First-principles data

InNaCs$_{2}$H$_{6}$ [Fm$\bar{3}$m], at 3 GPa
functional: r2SCAN+D3(BJ)-ATM
lowest ω$_{opt}$(Γ) (< 0 if imaginary): 88.29 cm⁻¹
⟨ε$_{∞}$⟩: 3.825
directionally averaged long-wavelength refractive index: 1.956
signed birefringence (n$_{ε}$ − n$_{ω}$): 0.000

GaNi$_{2}$Mg [P4/mmm], on the lattice of MgPd2Ga
functional: HISS
remark: doubtful: it relaxed to a cell whose proportions differ from the given one's by over 8%
lowest ω$_{opt}$(Γ) (< 0 if imaginary): 68.16 cm⁻¹

HfZrPb [P4/nmm]
functional: DFT (r2SCAN)
lowest ω$_{opt}$(Γ) (< 0 if imaginary): 57.15 cm⁻¹

Pt$_{2}$CuSi [C2/m]
functional: DFT-PBEsol
lowest ω$_{opt}$(Γ) (< 0 if imaginary): 18.10 cm⁻¹
λ$_{ep}$: 0.347
electron mean free path (EMFP) at 300 K: 9.578 nm